Calculated properties

Task: estimate the HISS result for aluminum in place of silicon close to where SiO$_{2}$ meets the polar surfaces of the 4H polytype of SiC (3.2 Å into 4H-SiC from interface 1 (Si face, (0001), 4H-SiC/SiO$_{2}$), site bonded to 4 C) (remark: one site in one model; a charge may be bound only by the small cell; the same calculation in HSE06 missed its lab check).
Answer: defect level (0/-1) above E$_{V}$ of 4H-SiC 0.21 eV

Q: What does HSE06 hybrid DFT give for a near-interface Si_C defect in Al$_{2}$O$_{3}$/4H-SiC(0001) (Al$_{2}$O$_{3}$/4H-SiC(000$\bar{1}$) (C-face), interface 2, depth 0.5 Å in the 4H-SiC, coordinated by 1 O + 3 Si) (remark: one site in one model; a metastable level; involves a charge that breaks a bond of the interface's own; not converged with the cell's size; this method missed its lab check)?
A: The defect level (0/-1) above E$_{V}$ of 4H-SiC is 1.91 eV, the 0/-1 defect level measured down from the conduction-band bottom of 4H-SiC is 1.23 eV, the thermodynamic transition level ε(0/-1) relative to the valence band maximum of amorphous Al$_{2}$O$_{3}$ is 4.36 eV, the conduction band minimum of amorphous Al$_{2}$O$_{3}$ minus the (0/-1) charge transition level is 1.08 eV, the defect level (-1/-2) above E$_{V}$ of 4H-SiC is 1.25 eV and the -1/-2 defect level measured down from the conduction-band bottom of 4H-SiC is 1.88 eV.